{"compound": "ThRu₃Si₂", "space_group": "P6/mmm, no. 191", "system": "compare: mixture", "method": "DFT (LDA)", "band gap calculated within the local density approximation [eV]": 0.00}
{"compound": "Sb", "space_group": "P6₃mc, no. 186", "method": "r2SCAN+rVV10", "total magnetic moment per atom [μ_B/atom]": 0.0}
{"compound": "RbScBr₃", "space_group": "P6₃/mmc, no. 194", "method": "r2SCAN+rVV10", "incompressibility [GPa]": 22}
{"compound": "MnClF", "space_group": "Pmn2₁, no. 31", "method": "r2SCAN+U", "D_calc [g/cm³]": 3.57, "decomposition energy ΔEd (compound minus competing phases) [meV/atom]": 54}